Calculated properties

At the hybrid DFT (HSE06) level, an iridium dopant on a zirconium site in t-zirconium oxide shows an emission width at 300 K (hole capture at charge -1) of 0.65 eV.
According to DFT (r2SCAN), an O atom (bonded to 2 Ga and 1 Zn at 1.85 to 2.00 Å) in amorphous phase of In-Ga-Zn-O with 1:3:2 cation stoichiometry (defect-free, melt-quenched sample 7) (remark: such values missed their lab check; a learned potential made the glass) has a quadrupole coupling C_Q of ¹⁷O of 6.06 MHz and a field-gradient asymmetry η of 0.48.
At the DFT (r2SCAN) level, substitutional carbon paired with interstitial nitrogen in diamond cubic elemental silicon (charge 0, C1 symmetry, local vibrational mode: the 3rd highest of 5, mainly a stretch of Si-C) shows an isotope shift of the harmonic wavenumber (¹⁵N in place of ¹⁴N at the defect's N) of -1.4 cm-1, an isotope shift of the harmonic wavenumber (¹³C in place of ¹²C at the defect's C) of -20.1 cm-1 and an isotope shift of the harmonic wavenumber (³⁰Si in place of ²⁸Si at a Si 1.73 Å from the defect's N) of -3.5 cm-1.
According to r2SCAN with semicore states, an O atom (bonded to 1 In and 2 Ga at 1.86 to 2.15 Å) in amorphous phase of In-Ga-Zn-O with 1:2:1 cation stoichiometry (defect-free, melt-quenched sample 4) (remark: such values missed their lab check; a learned potential made the glass) has a quadrupole coupling C_Q of ¹⁷O of 4.90 MHz.
According to DFT (r2SCAN), interstitial hydrogen in Ta₂N (tantalum heminitride) in No. 162 (energetically preferred site, H with 6 Ta and 2 N neighbors) has a vibrational energy ħω of H in the fixed host (lowest of three modes) of 60 meV, a vibrational energy ħω of H in the fixed host (middle of three modes) of 61 meV and a vibrational energy ħω of H in the fixed host (highest of three modes) of 147 meV.
At the r2SCAN+rVV10 level, the reaction Al-N + H2O → Al-OH + H-N of one molecule with one Al-N bond in amorphous phase of Al₃O₃N (for cleavage of one typical Al–N bond of length 1.82 Å, Al center bound to 2 O and 2 N, departing N bound to 4 Al, angles at N of 106°, 115° and 127° to the bond) (remark: a learned potential made the glass; other bonds change too) shows a zero-point correction to the energy of the molecule beside the bond before it reacts (relative to the free gas and the empty glass) of 0.13 eV.
At the ωB97M-V/C-PCM//B3LYP-D4 level, the aqueous cleavage of the Si-C bond of Si(OH)3-CH=CH2 (a cluster model of a low-k film, as made or after a plasma) by OH⁻ (associative attack at 1 molar etchant, with 3 more water molecules included explicitly) (remark: this method missed its lab check) shows a Gibbs energy of the reactant complex relative to the separated reactants (25 °C) of -12.0 kJ/mol, a Gibbs energy of the first transition state relative to the separated reactants (Si-O forms, 25 °C) of 43.2 kJ/mol, a Gibbs energy of the intermediate relative to the separated reactants (adduct, 25 °C) of 24.3 kJ/mol, a Gibbs energy of the second transition state relative to the separated reactants (Si-C breaks and H transfer, 25 °C) of 89.5 kJ/mol and a Gibbs energy of the product complex relative to the separated reactants (25 °C) of -95.2 kJ/mol.
At the HSE06+D3(BJ)//r2SCAN+rVV10 level, Co_1 on clean GaAs(110) (surface reaction allowed) (remark: the same calculation in r2SCAN+rVV10 missed its lab check; it reacts with the surface, and a lower structure may well be missing) shows a binding energy against the free atom (positive if bound) of 2.33 eV.
According to r2SCAN+rVV10, Ga-substituted wurtzite Al₀.₇₅Sc₀.₂₅N (50% cation-site substitution) (cell and ions relaxed to zero stress, single Ga₂₄Sc₁₂Al₁₂N₄₈ SQS cell) has a density of 4.728 g/cm³, an effective polar phonon frequency (perpendicular to c) of 569 cm-1 and an effective polar phonon frequency (along c) of 496 cm-1.
According to scalar-relativistic LDA, an isolated system of two neutral bromine atoms (lowest potential curve found, separated-atom asymptote set to zero) (remark: not checked against measurements) has an interaction energy (2.2 Å apart) of -3.111 eV.
At the r2SCAN+rVV10 level, adsorbed C₂H₄ on the clean (001) surface of C54-TiSi₂ (molecular adsorption, coverage 0.64 nm⁻²) (remark: not checked against measurements; the thin slab distorts; the surface is metastable, as it has a lower form) shows an adsorption energy (negative if bound) of -1.64 eV.
According to DFT (r2SCAN), wurtzite Zn0.67Mg0.33O with Y on 8.33% of the cation sites and compensating vacancies on 4.17% of the cation sites (stress-free, one quasi-random Zn26Mg16Y4O48 cell, uniform polarization reversal through the layered hexagonal structure) (remark: includes an atom's hop to another site) has a spontaneous polarization (half the charge switched along c) of 78.2 μC/cm².
According to DFT (r2SCAN), an O atom (bonded to 2 In and 1 Ga; 3.68 Å from the defect) at interstitial H (charge -1; as a hydroxyl; nearest metals Ga at 2.4 Å, In at 2.7 Å, Ga at 2.7 Å, In at 2.9 Å and Ga at 3.2 Å) in amorphous InGaZnO₄ generated with a cooling rate of 3 K/ps (remark: not checked against measurements; a learned potential made the glass; it may ionize in a larger cell; metals trap two of the electrons, and in HSE06 such forms are almost never as stable as charge +1; without the cell's charged background, about 0.2 eV higher per unit of positive charge; with the core hole its sign may differ) has an initial-state O 1s binding-energy shift (relative to its element's mean in the defect-free film) of -0.34 eV and an initial-state O 1s binding-energy shift (relative to the same atom without the defect) of 0.10 eV.
At the r2SCAN + SOC + Boltzmann transport with a constant mean free path level, LuPtGa in No. 62 (relaxed using the r2SCAN functional, b the shortest axis and c the longest) (remark: the same calculation in r2SCAN missed its lab check; a component's sign depends on the scattering that is assumed; so anisotropic that a polycrystal's value can lie far from the mean) shows an ordinary weak-field Hall coefficient at 295 K (negative if electron-like) (field along a) of 2.40 ×10⁻¹⁰ m³/C, an ordinary weak-field Hall coefficient at 295 K (negative if electron-like) (field along b) of -0.413 ×10⁻¹⁰ m³/C, an ordinary weak-field Hall coefficient at 295 K (negative if electron-like) (field along c) of -0.565 ×10⁻¹⁰ m³/C and an ordinary weak-field Hall coefficient at 295 K (negative if electron-like) (averaged over directions) of 0.476 ×10⁻¹⁰ m³/C.
At the HSE06 on r2SCAN geometries level, a Ga atom (bonded to 4 O; 3.81 Å from the defect) at an O vacancy (charge 0; the missing O was bonded to 1 In, 1 Ga and 2 Zn; nearest metals Ga at 1.6 Å, Zn at 1.7 Å, In at 2.4 Å, Zn at 2.6 Å and Zn at 3.3 Å) in amorphous In-Ga-Zn oxide (In:Ga:Zn = 1:1:4) (remark: such values missed their lab check; a learned potential made the glass) shows a quadrupole coupling C_Q of ⁷¹Ga of 10.1 MHz.
At the r2SCAN+rVV10 level, Ir5 cluster adsorbed on clean IrO₂(110) (no reaction with the surface) (remark: this method missed its lab check; the thin slab distorts) shows an energy of the heaped or upright form less the flat-lying form of -0.98 eV.
At the PBEsol on r2SCAN geometries level, an Ru atom occupying an Ta site in amorphous Ta₅₀N₃₂O₁₈ (site average) (remark: not checked against measurements; a learned potential made the glass; the electronic state varies in some hops; some hops differ from the host atom's; sites were chosen for an easy hop of the host's atom) shows an activation energy of the vacancy hop relative to Ta's own (barrier difference less binding) of 0.68 eV.
According to r2SCAN+rVV10, HfO₂ (Pca2₁) doped with Ti at 6.25% of the cation sublattice ((001) thin film under -3% biaxial strain, one quasirandom Hf₃₀Ti₂O₆₄ supercell) (remark: not checked against measurements) has a lattice constant a of 5.065 Å, a lattice constant b of 4.849 Å and a lattice constant c of 5.131 Å.
At the ωB97M-V//r2SCAN+rVV10 with a CCSD(T) cluster correction level, the reaction Ge2H6 → Ge2H5* + H* (with the H going to the surface's N, opening one of the surface's Si-N bonds) on amorphous Si3N4 with 4.3 NH2 and 4.3 NH per nm² (1.16 nm² cell) (remark: r2SCAN+rVV10 missed its lab check on barriers; its edge-sharing tetrahedra may be unusually reactive; one patch of a glass that a learned potential made; the slab has a lower form) shows a transition-state energy (relative to the separated reactants) of 0.55 eV.
At the ωB97M-V//ωB97X-D3(BJ) level, the electron-impact fragmentation of SOF₃ gas into the cation SF₃⁺ and the atomic anion O⁻ (remark: not checked against measurements) shows a thermochemical threshold energy at 0 K of 10.76 eV.
At the DFT (r2SCAN) level, an O vacancy (charge +1; the missing O was bonded to 2 Ga and 2 Zn; nearest metals Ga at 1.8 Å, Zn at 1.9 Å, Ga at 2.4 Å, Zn at 2.4 Å and Ga at 3.5 Å) in amorphous In-Ga-Zn oxide (In:Ga:Zn = 1:3:6) (remark: not checked against measurements; a learned potential made the glass; this form is never the stable one in HSE06) shows a standard deviation of the whole ESR pattern from In, Ga and H hyperfine splittings of 100.1 mT, a standard deviation of the whole ESR pattern from In, Ga and H hyperfine splittings (without the nucleus that adds most) of 2.9 mT and a participation ratio of the spin (as a share of a cell of about 150 atoms) of 0.037.
At the r2SCAN+rVV10 level, the reaction MoCl5 → MoCl4* + Cl* at a full inhibitor layer of aniline (bound by aniline → C6H6N* + H*; 1.7 per nm²), less one molecule per cell, on adsorbate-free amorphous HfO₂ (1.19 nm² supercell) (remark: not checked against measurements; one patch of a glass that a learned potential made; the reference layer relaxed to a lower form) shows a transition-state energy (relative to the separated reactants) of -2.80 eV, an activation barrier (from the adsorbed state) of 0.52 eV and a reaction energy (from the separated reactants to the adsorbed products) of -3.19 eV.
According to r2SCAN+rVV10, monoclinic ZrO₂, space group P21/c, doped with barium (3.12% of cation sites) and containing 1.56% compensating oxygen vacancies (in-plane lattice fixed to the polar phase's (001) plane at +2% biaxial strain, most stable orientation of this phase, one Zr₃₁BaO₆₃ special quasirandom structure) has a volume per cation site of 35.51 Å³ and a mean in-plane stress (positive if tensile) of -0.6 GPa.
According to ωB97M-V//ωB97X-D3(BJ), gaseous dmbd (name: 2,3-dimethyl-1,3-butadiene) has a change in the cation's energy on relaxing from the neutral's geometry of -0.22 eV.